DFT results

Formula & Case & Method & Remark & Result \\
\hline
FSG (SiOF) with 7 at.% F (modeled as Si$_{36}$F$_{8}$O$_{68}$) & one N2 molecule, at one cell's bottleneck, centred 2.49 Å from the nearest atom of the undisturbed glass, closest contact N to F 2.69 Å & r2SCAN on r2SCAN+rVV10 geometries & not checked against measurements; the glass is a bond-switching model & energy barrier for permeation from the gas phase to the highest saddle point on the most favourable path through the glass 0.38 eV; diffusion barrier (highest point on the lowest-barrier path through the glass, relative to the lowest-energy site) 0.44 eV \\
a-SiC:H with 42 at.% H (modeled as Si$_{40}$C$_{44}$H$_{60}$) & one HF molecule, at one cell's bottleneck, centred 1.34 Å from the nearest atom of the undisturbed glass, closest contact H to H 1.24 Å & r2SCAN on r2SCAN+rVV10 geometries & not checked against measurements; the glass is a bond-switching model & energy barrier for permeation from the gas phase to the highest saddle point on the most favourable path through the glass 0.22 eV; diffusion barrier (highest point on the lowest-barrier path through the glass, relative to the lowest-energy site) 0.53 eV \\
amorphous carbon-doped silicon oxide (SiCOH) with a methyl/Si molar ratio of unity (represented by Si$_{22}$C$_{22}$O$_{33}$H$_{66}$) & one H2 molecule, at one cell's bottleneck, centred 1.74 Å from the nearest atom of the undisturbed glass, closest contact H to H 2.20 Å & rev-vdW-DF2 on r2SCAN+rVV10 geometries & not checked against measurements; the glass is a bond-switching model & energy barrier for permeation from the gas phase to the highest saddle point on the most favourable path through the glass 0.09 eV; diffusion barrier (highest point on the lowest-barrier path through the glass, relative to the lowest-energy site) 0.20 eV \\
organosilicate glass (SiCOH) with CH3/Si = 1/3 (Si$_{30}$C$_{10}$O$_{55}$H$_{30}$ model) & one N2 molecule & r2SCAN on r2SCAN+rVV10 geometries & not checked against measurements; the glass is a bond-switching model; in some cells what the saddle joins is unconfirmed, or the top is approximate, as no saddle converged, or the barrier is only a lower bound for its path & median permeation barrier over 5 cells (highest point on the lowest-barrier path through the glass, relative to the free gas) 0.63 eV \\
a-SiO$_{2}$ & one Kr atom, at one cell's bottleneck, in a ring of 7 Si and 7 O atoms, centred 2.11 Å from the nearest atom of the undisturbed glass, closest contact Kr to O 2.77 Å & rev-vdW-DF2 on r2SCAN+rVV10 geometries & not checked against measurements; a learned potential made the glass & energy barrier for permeation from the gas phase to the highest saddle point on the most favourable path through the glass 1.48 eV; diffusion barrier (highest point on the lowest-barrier path through the glass, relative to the lowest-energy site) 1.66 eV \\
amorphous Ta2O5 & one H2 molecule & PBE0-D3(BJ) on r2SCAN+rVV10 geometries & not checked against measurements; a learned potential made the glass; in some cells a lower path may be missing, or the top is approximate, as no saddle converged & median permeation barrier over 5 cells (highest point on the lowest-barrier path through the glass, relative to the free gas) 0.95 eV; diffusion energy barrier ΔE$_{diff}$ (top of the easiest pathway through the glass, with the lowest-energy site as zero), median value for 5 cells 1.04 eV \\
a-Si$_{4}$O$_{5}$N$_{2}$ & one Kr atom & r2SCAN on r2SCAN+rVV10 geometries & not checked against measurements; a learned potential made the glass & median permeation barrier over 5 cells (highest point on the lowest-barrier path through the glass, relative to the free gas) 3.37 eV; diffusion energy barrier ΔE$_{diff}$ (top of the easiest pathway through the glass, with the lowest-energy site as zero), median value for 5 cells 3.37 eV \\
amorphous silicon oxycarbide with 9% C and no H (modelled as Si42C10O64) & one HF molecule, at one cell's bottleneck, in a ring of 13 Si, 1 C and 12 O atoms, centred 2.87 Å from the nearest atom of the undisturbed glass, closest contact H to O 2.29 Å & PBE0-D3(BJ) on r2SCAN+rVV10 geometries & not checked against measurements; the glass is a bond-switching model; for the intact gas, which may also react with the glass; a lower path may be missing & energy barrier for permeation from the gas phase to the highest saddle point on the most favourable path through the glass -0.19 eV; diffusion barrier (highest point on the lowest-barrier path through the glass, relative to the lowest-energy site) 0.27 eV \\
porous organosilicate glass (SiCOH) with a CH3:Si ratio of 2:3 (Si$_{27}$C$_{18}$O$_{45}$H$_{54}$ model) & one H2O molecule, at one cell's bottleneck, centred 1.65 Å from the nearest atom of the undisturbed glass, closest contact H to H 2.36 Å & rev-vdW-DF2 on r2SCAN+rVV10 geometries & the same calculation in r2SCAN+rVV10 missed its lab check on average over such films; the glass is a bond-switching model; a lower path may be missing & energy barrier for permeation from the gas phase to the highest saddle point on the most favourable path through the glass -0.19 eV; diffusion barrier (highest point on the lowest-barrier path through the glass, relative to the lowest-energy site) 0.20 eV \\
hydrogenated amorphous silicon nitride (SiN:H) with 20% H (modelled as Si44N62H26) & one NO molecule, at one cell's bottleneck, centred 1.8 Å from the nearest atom of the undisturbed glass, closest contact O to H 2.03 Å & r2SCAN+rVV10 & not checked against measurements; the glass is a bond-switching model; bonds of the glass change; the search can miss sites where the gas takes an electron or reacts; for the intact gas, which may also react with the glass; the gas reacts beyond the saddle & energy barrier for permeation from the gas phase to the highest saddle point on the most favourable path through the glass 1.83 eV; diffusion barrier (highest point on the lowest-barrier path through the glass, relative to the lowest-energy site) 1.75 eV; change in the permeation barrier due to zero-point motion 0.06 eV \\
amorphous sp²-bonded BN & one Ne atom, at one cell's bottleneck, in a ring of 7 B and 7 N atoms, centred 2.01 Å from the nearest atom of the undisturbed glass, closest contact Ne to N 2.27 Å & r2SCAN on r2SCAN+rVV10 geometries & not checked against measurements; the glass is a bond-switching model & energy barrier for permeation from the gas phase to the highest saddle point on the most favourable path through the glass 2.07 eV; diffusion barrier (highest point on the lowest-barrier path through the glass, relative to the lowest-energy site) 2.14 eV \\
amorphous C$_{96}$H$_{54}$ (a-C:H, [H] = 36 at.%) & one NH3 molecule, at one cell's bottleneck, in a ring of 27 C atoms, centred 1.45 Å from the nearest atom of the undisturbed glass, closest contact H to H 1.68 Å & PBE0-D3(BJ) on r2SCAN+rVV10 geometries & not checked against measurements; the glass is a bond-switching model; for the intact gas, which may also react with the glass & energy barrier for permeation from the gas phase to the highest saddle point on the most favourable path through the glass 1.51 eV; diffusion barrier (highest point on the lowest-barrier path through the glass, relative to the lowest-energy site) 1.59 eV \\
amorphous Al2SiO5 & one N2 molecule, at one cell's bottleneck, in a ring of 3 Al, 3 Si and 6 O atoms, centred 1.95 Å from the nearest atom of the undisturbed glass, closest contact N to O 2.25 Å & r2SCAN+rVV10 & not checked against measurements; a learned potential made the glass; bonds of the glass change; the top is approximate, as no saddle converged & energy barrier for permeation from the gas phase to the highest saddle point on the most favourable path through the glass 2.91 eV; change in the permeation barrier due to zero-point motion 0.07 eV \\
hydrogenated amorphous silicon carbonitride (SiCN:H) with 39% H (modelled as Si36N22C28H54) & one CO2 molecule, at one cell's bottleneck, centred 2.18 Å from the nearest atom of the undisturbed glass, closest contact O to H 2.37 Å & r2SCAN+rVV10 & not checked against measurements; the glass is a bond-switching model; for the intact gas, which may also react with the glass; the top is approximate, as no saddle converged & energy barrier for permeation from the gas phase to the highest saddle point on the most favourable path through the glass -0.09 eV; diffusion barrier (highest point on the lowest-barrier path through the glass, relative to the lowest-energy site) 0.33 eV; change in the permeation barrier due to zero-point motion 0.02 eV \\
a-Si$_{2}$N$_{2}$O & one N2 molecule, at one cell's bottleneck, in a ring of 8 Si, 6 N and 2 O atoms, centred 1.54 Å from the nearest atom of the undisturbed glass, closest contact N to O 2.27 Å & rev-vdW-DF2 on r2SCAN+rVV10 geometries & not checked against measurements; a learned potential made the glass; for the intact gas, which may also react with the glass & energy barrier for permeation from the gas phase to the highest saddle point on the most favourable path through the glass 4.25 eV; diffusion barrier (highest point on the lowest-barrier path through the glass, relative to the lowest-energy site) 3.55 eV \\
amorphous SiO$_{2}$ containing one OH for every six silicon atoms (simulated as Si$_{36}$O$_{75}$H$_{6}$) & one triplet O2 molecule & rev-vdW-DF2 on r2SCAN+rVV10 geometries & not checked against measurements; the glass is a bond-switching model; the search can miss sites where the gas takes an electron or reacts & median permeation barrier over 5 cells (highest point on the lowest-barrier path through the glass, relative to the free gas) 0.73 eV; diffusion energy barrier ΔE$_{diff}$ (top of the easiest pathway through the glass, with the lowest-energy site as zero), median value for 5 cells 0.97 eV \\